Calculated properties

CdPb4Se3Te2 (Cm, monoclinic) | HSE06 hybrid DFT (remark: doubtful: the cell and its end members may not have kept one structure) | alloy formation enthalpy from the I4/m parent compounds Pb4CdTe5 and Pb4CdSe5: 12.99 meV atom⁻¹